formula	symmetry	theory	result
cubic Cu7BiO12	No. 204	r²SCAN+U with the gap of HSE06, with independent particles	imaginary refractive index k of the film at 248 nm 1.93; n_film(248 nm) 1.50
orthorhombic Bi2SnNa3	No. 63	r²SCAN+rVV10, from the optical spectrum	free-carrier plasma frequency ω_p 7.12 eV